Calculated properties

wurtzite Al0.67Sc0.33N(0001) thin-film capacitor with its top and bottom Pt(111) electrodes shorted together, 8 cation planes thick, ordered alloy with zigzag chains of the rarer cation, fcc Pt strained to fit the film, single domain, with In in place of all the outermost cations at its top interface, polarized toward the top interface, planes counted from the interface that the polarization points away from
functional: r²SCAN+rVV10
remark: not checked against measurements
density of states at the Fermi level in cation plane 1: 0.021 per eV per cation
density of states at the Fermi level in cation plane 2: 0.0023 per eV per cation
density of states at the Fermi level in cation plane 3: 0.00037 per eV per cation
density of states at the Fermi level in cation plane 4: 0.00024 per eV per cation
density of states at the Fermi level in cation plane 5: 0.00082 per eV per cation
density of states at the Fermi level in cation plane 6: 0.0023 per eV per cation